DFT results

One Kr atom in Al2SiO5 (amorphous) (at one cell's lowest site, centred 2.55 Å from the nearest atom of the undisturbed glass, closest contact Kr to O 2.78 Å) was studied in r2SCAN+rVV10 (remark: not checked against measurements; a learned potential made the glass), where its solution energy (relative to the free gas, negative if bound) equals 0.36 eV and its zero-point energy (ZPE) contribution to the energy of solution equals 0.02 eV.

interstitial Rh in amorphous AlN (charge +2, Fermi level at mid-gap, mean over cells' lowest sites) was studied in DD-PBE0 on r2SCAN geometries (remark: not checked against measurements; a learned potential made the glass; charge or spin leaves the guest in some cells), where its E_sol vs. isolated Rh atom equals -1.86 eV.

Within HSE06 on r2SCAN geometries, Ag_i in a-SiCN:H ([H] = 21 at.%) (charge -1, Fermi level at mid-gap, mean over cells' lowest sites) (remark: not checked against measurements; the glass is a bond-switching model; the guest binds to a flaw of the glass in some cells; the glass settled further in some cells) is found to have an E_sol vs. isolated Ag atom of -0.79 eV.

Sc substituting for Ta in Ta5N6 (P6_3/mcm) (the lowest of the inequivalent sites) was studied in PBEsol on r2SCAN geometries (remark: not checked against measurements), where its solution energy of Sc relative to bulk Sc and bulk Ta equals -2.52 eV.